Calculated properties

Task: estimate the optB86b-vdW on r2SCAN geometries result for Ir diffusion by exchange with a vacancy in hexagonal tungsten carbide (P-6m2) (substitutional on the C site, paired with V_C) (remark: the same calculation in r2SCAN missed its lab check).
Answer: activation energy of diffusion at a fixed vacancy concentration 2.53 eV

Q: What does PBEsol on r2SCAN geometries give for La migration by the vacancy mechanism in OsAl (Pm-3m) (starting from La on Os's site and a vacancy of Os, whose lowest pair has La moved to Al's site) (remark: the same calculation in r2SCAN missed its lab check; an upper bound)?
A: The activation energy of diffusion at a fixed vacancy concentration is 2.65 eV.

Q: What does r²SCAN give for Li diffusion by exchange with a vacancy in hexagonal tantalum nitride (P-6m2) (substitutional on the Ta site, paired with V_Ta) (remark: this method missed its lab check; a structure wasn't relaxed in its final electronic state)?
A: The activation energy of diffusion at a fixed vacancy concentration is 2.01 eV.

Q: What does RPBE on r2SCAN geometries give for Mg diffusion by exchange with a vacancy in orthorhombic dinickel silicide (Pnma) (Ni sublattice, paired with V_Ni, lattice parameters b < a < c) (remark: the same calculation in r2SCAN missed its lab check)?
A: The activation energy of diffusion at a fixed vacancy concentration is 1.15 eV.

Q: What does optB86b-vdW on r2SCAN geometries give for Ag diffusion by exchange with a vacancy in tetragonal iridium oxide (P4_2/mnm) (substitutional on the Ir site, paired with V_Ir) (remark: the same calculation in r2SCAN missed its lab check; a structure wasn't relaxed in its final electronic state)?
A: The activation energy of diffusion at a fixed vacancy concentration is 4.30 eV.

Q: What does optB86b-vdW on r2SCAN geometries give for Ir diffusion by exchange with a vacancy in trigonal diniobium nitride (P-31m) (substitutional on the Nb site, paired with V_Nb) (remark: the same calculation in r2SCAN missed its lab check)?
A: The activation energy of diffusion at a fixed vacancy concentration is 2.36 eV.

Task: estimate the r²SCAN result for Ni diffusion by exchange with a vacancy in cubic IrAl (Pm-3m) (substitutional on the Ir site, paired with V_Ir) (remark: this method missed its lab check; the ideal crystal is unstable in this method; may not be converged with the cell's size; an upper bound).
Answer: activation energy of diffusion at a fixed vacancy concentration 4.86 eV

Q: What does optB86b-vdW on r2SCAN geometries give for Re diffusion by exchange with a vacancy in trigonal Ni2Al3 (P-3m1) (substitutional on the Ni site, paired with V_Ni) (remark: the same calculation in r2SCAN missed its lab check)?
A: The activation energy of diffusion at a fixed vacancy concentration is 2.20 eV.